First-principles data

According to r2SCAN-D4//ωB97X-D3(BJ), the dissociation of SiH(NH2)2 into Si(NH2)2 and H in the gas phase (remark: not checked against measurements) has a BDE(0 K) of 1.90 eV. At the r2SCAN+SOC level, SrNiGe [Pnma] (r2SCAN structure, axes b < a < c) shows a G/A (ballistic) across (111) of 0.299 ×10¹⁵ S/m².